Simulation summary

Calculations on an isolated neutral As–Ba atom pair (lowest-energy spin-unrestricted solution found) with scalar-relativistic LDA (remark: unlike r2SCAN's) yield a number of unpaired electrons (nα − nβ) at r = 0.7 Å of 1.
With PBE0-D3(BJ)//ωB97X-D3(BJ), we obtain for the gas-phase dissociative electron attachment e⁻ + MoH2Cl2 → MoH2Cl⁻ + Cl (remark: not checked against measurements) a minimum energy thermochemically required for the reaction at 0 K of 2.03 eV.
Calculations on the reaction O-H* + MoOCl4 → O-MoOCl3* + HCl on amorphous Al2O3 surface with an OH density of 7.2 nm⁻² (A = 1.11 nm² per cell) with r²SCAN+rVV10 (remark: one patch of a glass that a learned potential made; other bonds change too; the slab has a lower form) yield a dTS(H–Cl) of the bond formed in the reaction of 1.55 Å, a dTS(Mo–O) of the bond formed in the reaction of 1.88 Å, a dTS(O–H) of the bond cleaved in the reaction of 1.22 Å, a dTS(Mo–Cl) of the bond cleaved in the reaction of 3.17 Å, a lower bound on the imaginary frequency along the reaction coordinate at the transition state of 629 cm⁻¹ and a zero-point energy correction to the transition-state energy relative to the separated reactants of -0.08 eV.
Calculations on a neutral Bi atom on As's site in clean GaAs(001)-c(4×4)β surface (A = 1.28 nm² per surface cell) with ωB97M-V//r²SCAN+rVV10 (remark: r2SCAN+rVV10 missed its lab check) yield a segregation energy from the eighth atomic layer to the top atomic layer (negative if favourable) of -1.45 eV, a segregation energy from the eighth atomic layer to the second atomic layer (a fourfold site next to two anions) (negative if favourable) of -0.57 eV, a segregation energy from the eighth atomic layer to the second atomic layer (a threefold site next to one anion) (negative if favourable) of -1.01 eV, a segregation energy from the eighth atomic layer to the fourth atomic layer (negative if favourable) of -0.28 eV and a segregation energy from the eighth atomic layer to the sixth atomic layer (negative if favourable) of 0.05 eV.